compound  symmetry  system  method  remark  lowest eigenvalue of the saddle-point elastic dipole tensor relative to the orientation-averaged ground state (positive for lattice expansion) [eV]  middle principal value of the elastic dipole difference between the transition state and the orientational average of the ground state, positive for expansion [eV]  maximum eigenvalue of the elastic dipole difference P_saddle − ⟨Pgs⟩, with ⟨ ⟩ the average over orientations (positive = expansive) [eV]
quartz-type germania  -  Br hopping between interstitial positions, path: the lowest for long-range travel along one line, charge +1  HSE06  not checked against measurements  -2.7  3.1  5.3
BN (boron nitride)  F-43m  Hf hopping between interstitial positions, path: the lowest for long-range travel, charge +4  HSE06  not checked against measurements  -19.0  13.9  30.2